{"formula": "β-Ga2O3", "sg": "C2/m", "case": "Ti on Ga's site, octahedral Ga site, charge +1, no free-carrier scattering, 1e20 defects/cm³, averaged over directions", "xc": "PBEsol (partly with r2SCAN force constants) + T-matrix and Boltzmann transport", "remark": "the same calculation in r2SCAN missed its lab check on dopants that give free carriers; the defect's scattering is probably a little low; the change in the bonds probably reaches beyond the atoms calculated", "lattice thermal conductivity at 200 K [W/(m K)]": 26.6, "lattice thermal conductivity at 400 K [W/(m K)]": 11.8, "lattice thermal conductivity at 600 K [W/(m K)]": 7.67}
{"formula": "BN", "sg": "P6_3/mmc, No. 194", "case": "mode I cleavage on (10-10), hexagonal layered crystal, split across a 1.44 Å gap between atomic planes, exposing boron and nitrogen on each side", "xc": "r2SCAN+rVV10", "largest atomic magnetic moment (at a rigid opening of 1.4 Å) [μB]": 0.32, "largest atomic magnetic moment (at a rigid opening of 1.9 Å) [μB]": 0.48, "largest atomic magnetic moment (at a rigid opening of 2.6 Å) [μB]": 0.54, "largest atomic magnetic moment (at a rigid opening of 3.6 Å) [μB]": 0.54, "largest atomic magnetic moment (rigidly separated, far apart) [μB]": 0.55}
{"formula": "two H trapped at one O vacancy in amorphous In–Ga–Zn–O with an In:Ga:Zn cation ratio of 5:1:6", "case": "averaged across sites", "xc": "DD-PBE0", "remark": "a learned potential made the glass; not checked against measurements; a larger cell would probably lower r2SCAN's barrier at some sites", "lowest single-hop barrier (charge 0, from two H on metals to one H on metal and a hydroxyl) [eV]": 1.33, "lowest single-hop barrier (charge 0, from two H on metals to H2) [eV]": 1.51}
{"formula": "amorphous Al2O3 with 7.2 OH per nm²", "case": "reaction O-H* + HfCl4 → O-HfCl3* + HCl at a full inhibitor layer of ethanol (bound by EtOH + OH* → C2H5O* + H2O; 5.4 per nm²), less one molecule per cell,, 1.11 nm² cell, gas at 10 Pa", "xc": "transition-state theory on ωB97M-V//r2SCAN+rVV10", "remark": "not checked against measurements; one patch of a glass that a learned potential made; the slab has a lower form; with estimated vibrations", "log10 of the net rate per site in s⁻¹, ignoring competing reactions (150 °C)": 2.2, "log10 of the net rate per site in s⁻¹, ignoring competing reactions (250 °C)": 3.9, "log10 of the net rate per site in s⁻¹, ignoring competing reactions (350 °C)": 4.0}
{"formula": "Si + Ag system (two neutral atoms in free space)", "case": "lowest electronic state found, unrestricted calculation", "xc": "scalar-relativistic ωB97M-V", "remark": "unlike r2SCAN's", "net number of unpaired spins (1.4 Å apart)": 1, "net number of unpaired spins (1.5 Å apart)": 1}
{"formula": "gas-phase ion-pair formation e⁻ + IrCp(PH3) → IrCp⁻ + PH3⁺ + e⁻", "xc": "r2SCAN-D4//ωB97X-D3(BJ)", "remark": "not checked against measurements", "thermochemical threshold energy at 0 K [eV]": 10.99}
{"formula": "V-doped 2H-MoSe2 (P63/mmc) with 2% of Mo sites substituted (3.2×10²⁰ cm⁻³)", "case": "periodically doped bulk layered solid, neutral dopants, cell held at the pristine r2SCAN+rVV10 size and shape, no spin-orbit interaction", "xc": "LAK on r2SCAN+rVV10 geometries", "remark": "not checked against measurements", "number of free holes per dopant": 1}
{"formula": "SiO2 on Si0.75Ge0.25(001) strained to the silicon lattice", "case": "Si dangling bond (backed by two Si and one Ge, a centre of the Pb family) near the interface, 0.9 Å into the Si0.75Ge0.25 from interface 1, total charge 0, reaction: Si-H + HF → Si-F + H2", "xc": "r2SCAN+rVV10", "remark": "one path at one site in one model; not checked against measurements", "energy of the initial state relative to the neutral passivated site alone and HF in the gas [eV]": -0.49, "energy of the transition state relative to the neutral passivated site alone and HF in the gas [eV]": 1.03, "reaction energy from separated reactants to separated products [eV]": -1.03}
{"formula": "In,Ta-codoped polar orthorhombic Hf0.5Zr0.5O2 (Pca2₁) with 3.12% In and 3.12% Ta on the cation sites", "case": "0 GPa, one Hf15Zr15InTaO64 quasirandom supercell, spatially uniform +P to −P switching, tetragonal pathway", "xc": "GGA-PBEsol", "remark": "the same calculation in r2SCAN+rVV10 missed its lab check; real films switch at far lower fields", "intrinsic coercive field from the path's steepest slope (forward) [MV/cm]": 14.4, "intrinsic coercive field from the path's steepest slope (backward) [MV/cm]": 14.4}
{"formula": "Ni2B (nickel boride)", "sg": "I4/mcm, No. 140", "xc": "PBEsol + Boltzmann transport", "remark": "the same calculation in r2SCAN missed its lab check", "electron mean free path at 295 K, as ρλ over the phonon-limited resistivity (along a) [nm]": 9.74, "electron mean free path at 295 K, as ρλ over the phonon-limited resistivity (along c) [nm]": 9.76, "current-weighted electron mean free path at 295 K (along a) [nm]": 11.2, "current-weighted electron mean free path at 295 K (along c) [nm]": 11.3}
{"formula": "O + Nb system (two neutral atoms in free space)", "case": "lowest-energy state found, classical scattering from the repulsive branch, as a function of c.m. collision energy", "xc": "scalar-relativistic Hartree-Fock", "remark": "not checked against measurements", "momentum-transfer cross section (at 100 eV) [Å²]": 2.53, "momentum-transfer cross section (at 300 eV) [Å²]": 1.59, "momentum-transfer cross section (at 1000 eV) [Å²]": 0.796, "momentum-transfer cross section (at 3000 eV) [Å²]": 0.356}
{"formula": "layered hexagonal (held flat) Al0.83Sc0.17N with Ga on 16.7% of the cation sites", "case": "stress-free, one quasi-random Al32Sc8Ga8N48 cell", "xc": "r2SCAN+rVV10", "effective coordination number of Al": 4.5, "mean bond length of Al [Å]": 1.960, "effective coordination number of Ga": 4.5, "mean bond length of Ga [Å]": 1.995, "effective coordination number of Sc": 4.9, "mean bond length of Sc [Å]": 2.097}
{"formula": "amorphous gallium zinc oxide with an atomic Ga:Zn ratio of 1:5", "case": "Zn atom (bonded to 4 O; 2.58 Å from the defect) at interstitial H (charge -1; as a hydroxyl; nearest metals Zn at 2.4 Å, Zn at 2.4 Å, Zn at 2.6 Å, Zn at 2.6 Å and Zn at 2.7 Å)", "xc": "r2SCAN meta-GGA", "remark": "such values missed their lab check; a learned potential made the glass; metals trap two of the electrons, and in HSE06 such forms are almost never as stable as charge +1; includes a lasting rearrangement of the glass", "quadrupole coupling C_Q of ⁶⁷Zn [MHz]": 23.3, "field-gradient asymmetry η": 0.41}
{"formula": "initially bare AlN(10-10), after adsorbing 8.6 H per nm²", "case": "removal of one surface atom as NH3(g), 0.93 nm² cell", "xc": "rev-vdW-DF2//r2SCAN+rVV10", "remark": "not checked against measurements; an upper bound", "removal energy (at the easiest site found, with any ligands taken from the surface) [eV]": 5.74}
{"formula": "Gd–Ga co-doped polar o-phase Hf0.5Zr0.5O2 (Pca2_1) with Gd on 6.25% and Ga on 6.25% of cation sites, compensated by vacancies on 3.12% of O sites", "case": "fully relaxed, one Hf14Zr14Gd2Ga2O62 special quasirandom structure (SQS), single-domain, x_1 along the long axis and x_3 along P, with P referenced to fluorite", "xc": "HSE06 hybrid DFT", "remark": "not checked against measurements", "piezoelectric constant d33 [pm/V]": -2.4, "piezoelectric constant d31 [pm/V]": -3.4, "piezoelectric constant d32 [pm/V]": -1.5, "piezoelectric constant d15 [pm/V]": -1.9, "piezoelectric constant d24 [pm/V]": 6.9, "piezoelectric constant d33,f of a clamped film (along c) [pm/V]": -3.67}
{"formula": "gaseous GeH2(NH3)⁺", "case": "doublet, cation of: amminedihydridogermanium", "xc": "ωB97X-D3(BJ)", "Ge-H distance (center to ligand) [Å]": 1.531, "Ge-N distance [Å]": 2.028, "H-Ge-H angle [degrees]": 118, "H-Ge-N angle [degrees]": 100}